Calculated properties

## La2Cu6P3 [P31m], neutral La interstitial, 33-atom cell
HSE06 results
density of states within about 0.4 eV of the Fermi level: 0.273 states/eV per atom

## In2TeS4 [I4/m], (100) surface, 14.5 Å film
WC results
remark: doubtful: it includes the strain energy of another functional's geometry
surface energy: 0.3 J/m2

## Ga4Al2AsSb5 [P1], neutral Sb-on-Al antisite (site 2 of 2), 36-atom cell, from the pure elements
r²SCAN+SOC results
remark: doubtful: it includes the strain energy of another functional's geometry
formation energy: 2.2 eV

## MnNi2Al3 [P4/mmm, #123], (110) surface, slab thickness = 4.0 Å
MACE-MPA-0 (machine-learned potential) results
surface energy: 1.7 J/m2